{"compound": "MgZnO2 (magnesium zinc oxide)", "space_group": "C2/m", "system": "under uniaxial strain of +2% in the [010] direction", "method": "r²SCAN", "elastic strain energy [meV/atom]": 3.023, "uniaxial stress σ (positive in tension) [GPa]": 5.010}
{"compound": "rock-salt PbSe", "space_group": "Fm-3m", "system": "under uniaxial strain of -1% in the [111] direction", "method": "GGA-PBE", "elastic strain energy [meV/atom]": 0.439, "uniaxial stress σ (positive in tension) [GPa]": -0.455}